{"compound": "beta-Si3N4", "system": "Cr_Si, neutral charge state, spin moment 2 μ_B, defect density 1×10²⁰ cm⁻³, orientationally averaged", "method": "PBEsol (partly with r2SCAN force constants) + T-matrix and Boltzmann transport", "remark": "the same calculation in r2SCAN missed its lab check; leaves out scattering by the defect's spin or reorientation; this method makes the pure crystal's conductivity far too high", "added lattice thermal resistivity Δ(1/κ_L) at 300 K [m K/kW]": 5.5}